DFT results

DFT-PBEsol run on Ta6CN2 (P312) finished: mean density of states in a window of roughly ±0.2 eV centred on E_F = 0.296 states/eV per atom, polycrystalline shear modulus in the Voigt-Reuss-Hill approximation = 163.2 GPa, polycrystalline Young's modulus (Hill) = 414.3 GPa, c11 = 508.4 GPa, c12 = 183.2 GPa, c13 = 196.8 GPa
DFT-PBEsol run on L21 FeCo2Ga finished: mean density of states in a window of roughly ±0.2 eV centred on E_F = 0.288 states/eV per atom, Fermi velocity averaged over the Fermi surface = 5.896 10⁵ m/s, spin polarization near E_F = 51.62 %, max. atomic spin moment m_s = 2.764 Bohr magnetons
DFT-PBEsol run on SrMg2PtPb (I4mm) finished: mean density of states in a window of roughly ±0.2 eV centred on E_F = 0.600 states/eV per atom, c11 = 47.38 GPa, c12 = 52.75 GPa, c13 = 48.72 GPa, c33 = 70.50 GPa, c44 = 22.95 GPa
SCAN run on ZrIn2 (Fddd) finished: mean density of states in a window of roughly ±0.2 eV centred on E_F = 0.976 states/eV per atom
WC run on LaAu4Ag2 (I4/mmm) finished: mean density of states in a window of roughly ±0.2 eV centred on E_F = 0.519 states/eV per atom
DFT-PBEsol run on Ga2Al2PSb3 (P3m1), constrained to the Ga2Al2PAs3 lattice finished: mean density of states in a window of roughly ±0.2 eV centred on E_F = 0.089 states/eV per atom
DFT (LDA) run on PtIr2Si4 (R-3m), at a pressure of 3 GPa finished: mean density of states in a window of roughly ±0.2 eV centred on E_F = 0.330 states/eV per atom
DFT-r2SCAN run on TiTa4Mo (C2/m) finished: mean density of states in a window of roughly ±0.2 eV centred on E_F = 1.226 states/eV per atom
SCAN+rVV10 run on Cr3N2 (R-3m) finished: mean density of states in a window of roughly ±0.2 eV centred on E_F = 0.708 states/eV per atom
HSE12s run on Sc2Ru3Sn (Cmmm) finished: mean density of states in a window of roughly ±0.2 eV centred on E_F = 0.403 states/eV per atom
LDA (VWN) run on Au2SbTe (P-6m2) finished: mean density of states in a window of roughly ±0.2 eV centred on E_F = 0.462 states/eV per atom
r²SCAN+SOC run on Ca2Rh3Zn (R-3m) finished: mean density of states in a window of roughly ±0.2 eV centred on E_F = 0.734 states/eV per atom
HISS run on SiSn (P3m1), +2.4% biaxial strain in the (10-10) plane finished: mean density of states in a window of roughly ±0.2 eV centred on E_F = 0.085 states/eV per atom
vdW-DF3-opt2 run on MgSc2Zr (P4/mmm) finished: mean density of states in a window of roughly ±0.2 eV centred on E_F = 1.166 states/eV per atom, Fermi velocity averaged over the Fermi surface = 2.207 10⁵ m/s
DFT (LDA) run on BaFeRhP2 (I-4m2), +1% uniaxial strain along [001] finished: mean density of states in a window of roughly ±0.2 eV centred on E_F = 0.455 states/eV per atom
r²SCAN-L run on RuSn2 (I4/mcm), +0.8% biaxial strain parallel to (100) finished: mean density of states in a window of roughly ±0.2 eV centred on E_F = 0.622 states/eV per atom
DFT-HSE06 run on AlP3 (R-3m) finished: mean density of states in a window of roughly ±0.2 eV centred on E_F = 0.027 states/eV per atom
r²SCAN+rVV10+SOC run on Mo4W5 (P-3m1), under +1.5% shear between [1-100] and [0001] finished: mean density of states in a window of roughly ±0.2 eV centred on E_F = 0.468 states/eV per atom, energy difference ΔE with respect to the unstrained lattice = 1.654 meV per atom, shear stress = 2.293 GPa
DFT-PBEsol run on Sc2IrAg (Fm-3m), constrained to the Sc2IrCu lattice finished: mean density of states in a window of roughly ±0.2 eV centred on E_F = 0.577 states/eV per atom, Fermi velocity averaged over the Fermi surface = 4.792 10⁵ m/s
r²SCAN+rVV10 run on ZrTiNi2Ge4 (P4mm), at 20 GPa finished: mean density of states in a window of roughly ±0.2 eV centred on E_F = 0.603 states/eV per atom
AM05 run on MgRuCuSi (F-43m) finished: mean density of states in a window of roughly ±0.2 eV centred on E_F = 0.432 states/eV per atom, Fermi velocity averaged over the Fermi surface = 6.382 10⁵ m/s
DFT-PBEsol run on TiAuIn2 (P4/mmm), uniaxial strain ε = -2.4% along [001] finished: mean density of states in a window of roughly ±0.2 eV centred on E_F = 0.523 states/eV per atom, Fermi velocity averaged over the Fermi surface = 4.352 10⁵ m/s, energy difference ΔE with respect to the unstrained lattice = 3.461 meV per atom, uniaxial stress (+ tensile, − compressive) = -2.440 GPa
HISS run on NiZn2Al6 (P-62m) finished: mean density of states in a window of roughly ±0.2 eV centred on E_F = 0.232 states/eV per atom
DFT-PBEsol run on ZrTiPd (P4/nmm), +1.6% biaxial strain parallel to (001) finished: mean density of states in a window of roughly ±0.2 eV centred on E_F = 0.751 states/eV per atom, energy difference ΔE with respect to the unstrained lattice = 2.862 meV per atom, avg. in-plane stress (+ = tension) = 2.085 GPa
DFT-r2SCAN run on Ta2W2Ru (C2/m) finished: mean density of states in a window of roughly ±0.2 eV centred on E_F = 0.691 states/eV per atom
LAK run on Cr2GaC (R3m) finished: mean density of states in a window of roughly ±0.2 eV centred on E_F = 0.562 states/eV per atom, Fermi velocity averaged over the Fermi surface = 3.093 10⁵ m/s
AM05 run on CoB (P63/mmc) finished: mean density of states in a window of roughly ±0.2 eV centred on E_F = 0.196 states/eV per atom, Fermi velocity averaged over the Fermi surface = 5.366 10⁵ m/s
HISS+SOC run on ZrPtGe (P-62m) finished: mean density of states in a window of roughly ±0.2 eV centred on E_F = 0.277 states/eV per atom
rSCAN run on TaRu3RhAl3 (Amm2) finished: mean density of states in a window of roughly ±0.2 eV centred on E_F = 0.292 states/eV per atom
LDA (VWN) run on PdAuIn2 (Fm-3m) finished: mean density of states in a window of roughly ±0.2 eV centred on E_F = 0.271 states/eV per atom, Fermi velocity averaged over the Fermi surface = 10.22 10⁵ m/s
DFT-r2SCAN run on HfTiGe4 (Amm2) finished: mean density of states in a window of roughly ±0.2 eV centred on E_F = 0.303 states/eV per atom
DFT-HSE06 run on Rh3Zn2Sb (P-3m1), +3% uniaxial strain along [11-20] finished: mean density of states in a window of roughly ±0.2 eV centred on E_F = 0.346 states/eV per atom, uniaxial stress (+ tensile, − compressive) = 6.291 GPa